Within r2SCAN+U, cubic NiSrO3 is found to have a mean Sr on-site force constant of 90 N/m, a mean Ni on-site force constant of 243 N/m and a mean O on-site force constant of 95 N/m. ThCr2Si2-type Rh2BaAs2 (I4/mmm) was studied in DFT-r2SCAN, where its mean Ba on-site force constant equals 49 N/m, its mean Rh on-site force constant equals 180 N/m and its mean As on-site force constant equals 146 N/m. Within DFT-r2SCAN, orthorhombic BaZnC2N4 (Pbca) is found to have a mean Ba on-site force constant of 82 N/m, a mean Zn on-site force constant of 168 N/m, a mean C on-site force constant of 869 N/m and a mean N on-site force constant of 494 N/m. orthorhombic AlBa3O4 (Pnma) was studied in DFT-r2SCAN, where its mean Ba on-site force constant equals 89 N/m, its mean Al on-site force constant equals 459 N/m and its mean O on-site force constant equals 156 N/m.